compound & space group & system & theory & remark & ρ(300 K) [μΩ·cm] \\
\hline
MgTi2Ir & Fm-3m & - & GGA-PBEsol & - & 91.5 \\
YCdCu & I4mm & - & GGA-PBEsol & - & 38.4 \\
Nb3Ru & Fm-3m & - & GGA-PBEsol & - & 8.7 \\
CoRuSc$_2$ & P4/mmm, No. 123 & - & r2SCAN meta-GGA & - & 4.6 \\
InPtRhTi & I$\bar{4}$m2, No. 119 & on the lattice of ScRhPtIn & GGA-PBEsol & - & 99.3 \\
Nb$_4$Ti$_2$N$_3$ & Cm, No. 8 & - & GGA-PBEsol & - & 31.8 \\
PtRhCuAl3 & Pmm2 & - & GGA-PBEsol & - & 18.6 \\
NbAuAl & I4mm & - & GGA-PBEsol & - & 43.7 \\
In$_4$AuNi & P4/mmm, No. 123 & - & r2SCAN meta-GGA & - & 6.6 \\
La$_2$MgSr & Fm$\bar{3}$m, No. 225 & - & r2SCAN meta-GGA & doubtful & 149.9 \\
ZrTa$_2$N$_3$ & P6$_3$/mmc, No. 194 & on the lattice of Ta2NbN3 & GGA-PBEsol & - & 16.7 \\
AuPtLa$_2$ & R3m, No. 160 & - & GGA-PBEsol & - & 33.4 \\